Calculated properties

At the HSE level, a Si dangling bond (backed by three Si, a model of the Pb1 centre) with added H near the interface of SiO2 on (001)-oriented Si (structure model 2) (distance from interface 2 into the Si: 1.1 Å) (remark: one site in one model; a lower structure may be missing; this method missed its lab check) shows a passivation reaction energy ΔEr (products minus reactants, H2 molecules as the atom reservoir, EF at mid-gap of Si) of -1.04 eV.
According to r²SCAN, tungsten substituting for gallium together with added hydrogen near the amorphous HfO2/amorphous InGaZnO4 interface (1.4 Å from interface 1 on the amorphous InGaZnO4 side) (remark: one site in one model; includes a wider rearrangement of the stack; an unsure charge correction; not checked against measurements) has a defect passivation energy, H2 molecule reference, mid-gap Fermi level of amorphous InGaZnO4 (negative = energy released) of -1.72 eV.
According to HISS, an As vacancy with extra H near the In-terminated InAs(001)/Al2O3 interface (2.0 Å into InAs from interface 1 (cation-terminated top (001) face of InAs, in contact with Al2O3)) (remark: one site in one model; includes a wider rearrangement of the stack; the defect moves or rebonds away from this site; its depth differs with its charge; not checked against measurements) has a ΔE_rxn for passivation at EF = (EC + EV)/2 of InAs (molecular H2 reservoir, negative = exothermic) of 0.80 eV.
At the r²SCAN level, B_C + H near the 4H-SiC/SiO2 interface (polar faces) (distance from interface 1 3.8 Å, within 4H-SiC, (0001) Si-face in contact with SiO2) (remark: one site in one model; not checked against measurements) shows a ΔE_pass (molecular H2 reference, EF at 4H-SiC midgap, negative if exothermic) of 0.63 eV.
According to HSE, the P_Si–H complex near the Si(001)/Si4O5N2 interface (distance from interface 1 into the Si: 1.0 Å) (remark: one site in one model; not checked against measurements) has a passivation reaction energy ΔEr (products minus reactants, H2 molecules as the atom reservoir, EF at mid-gap of Si) of -0.14 eV.
According to HISS, the nitrogen vacancy with an added hydrogen atom near the interface of Al2SiO5 deposited on GaN(0001) (depth 0.8 Å in the GaN, N-polar (000-1) face against Al2SiO5, interface 2) (remark: one site in one model; includes a wider rearrangement of the stack; the passivant doesn't stay bonded at the defect; its depth differs with its charge; not checked against measurements) has a ΔE_rxn for passivation at EF = (EC + EV)/2 of GaN (molecular H2 reservoir, negative = exothermic) of -0.48 eV.
At the HISS level, Si on As's site with added H near the interface of Al2O3 on As-terminated In0.5Ga0.5As(001) (interface 1 (Al2O3 on the upper As-terminated In0.5Ga0.5As(001) face), 3.8 Å into the In0.5Ga0.5As) (remark: one site in one model; not checked against measurements) shows a ΔE_rxn for passivation at EF = (EC + EV)/2 of In0.5Ga0.5As (molecular H2 reservoir, negative = exothermic) of -0.15 eV.
According to HSE, the Ga vacancy-H complex in the near-interface region of coherent Al0.25Ga0.75N on (0001) GaN (4.2 Å into the Al0.25Ga0.75N from interface 1, the Ga face, (0001), of GaN against Al0.25Ga0.75N) (remark: one site in one model; not checked against measurements) has a ΔE_rxn for passivation at EF = (EC + EV)/2 of GaN (molecular H2 reservoir, negative = exothermic) of -2.68 eV.
According to HISS, Mg on Ga's site with added H near the interface of Si3N4 on the polar faces of GaN (depth 3.2 Å in the GaN, Ga-polar (0001) face against Si3N4, interface 1) (remark: one site in one model; its depth differs with its charge; not checked against measurements) has a ΔE_rxn for passivation at EF = (EC + EV)/2 of GaN (molecular H2 reservoir, negative = exothermic) of -1.48 eV.
At the r²SCAN level, a Ge vacancy with added 2 H near the interface of pseudomorphic Si0.5Ge0.5 on Si(001) (distance from interface 1 into the Si0.5Ge0.5: 3.5 Å) (remark: one site in one model; not checked against measurements) shows a ΔE_rxn for passivation at EF = (EC + EV)/2 of Si0.5Ge0.5 (molecular H2 reservoir, negative = exothermic) of -1.13 eV.
At the HISS level, a dangling bond on a Ge atom bonded to three O, with H added, near the interface of GeO2 on Ge(001) (3.6 Å from interface 2 on the amorphous GeO2 side) (remark: one site in one model; a nearby site is lower; a lower state of another sort isn't counted; a lower structure may be missing; not checked against measurements) shows a passivation reaction energy ΔEr (products minus reactants, H2 molecules as the atom reservoir, EF at mid-gap of Ge) of -1.43 eV.
According to HSE, aluminum substituting for gallium together with added hydrogen near the amorphous Al2O3/amorphous InGaZnO4 interface (2.6 Å from interface 2 on the amorphous InGaZnO4 side) (remark: one site in one model; not checked against measurements) has a defect passivation energy, H2 molecule reference, mid-gap Fermi level of amorphous InGaZnO4 (negative = energy released) of -2.17 eV.
According to HISS, a Si vacancy with added 4 H near the interface of HfSiO4 on Si(001) (top interface HfSiO4/Si(001), no. 1, 3.1 Å on the Si side) (remark: one site in one model; includes a wider rearrangement of the stack; the defect moves or rebonds away from this site; not checked against measurements) has a passivation reaction energy ΔEr (products minus reactants, H2 molecules as the atom reservoir, EF at mid-gap of Si) of -1.84 eV.
At the HSE level, an O vacancy with added H near the interface of amorphous HfO2 on amorphous In2O3 (5.4 Å into the amorphous HfO2 from interface 1) (remark: one site in one model; the defect moves or rebonds away from this site; a lower structure may be missing; the passivant doesn't stay bonded at the defect; includes a wider rearrangement of the stack; not checked against measurements) shows a defect passivation energy, H2 molecule reference, mid-gap Fermi level of amorphous In2O3 (negative = energy released) of -2.00 eV.
According to r²SCAN, a Ga vacancy with added 3 H near the interface of amorphous Al2O3 on β-Ga2O3(-201) (2.3 Å inside β-phase Ga2O3 from interface #1) (remark: one site in one model; not checked against measurements) has a passivation reaction energy (negative if exothermic) exchanging atoms with H2 molecules (Fermi level at mid-gap of β-Ga2O3) of -7.17 eV.
At the HSE level, Si on Ga's site with added H near the interface of SiO2 on the polar faces of GaN (depth 3.3 Å in the GaN, Ga-polar (0001) face against SiO2, interface 1) (remark: one site in one model; not checked against measurements) shows a ΔE_rxn for passivation at EF = (EC + EV)/2 of GaN (molecular H2 reservoir, negative = exothermic) of 0.60 eV.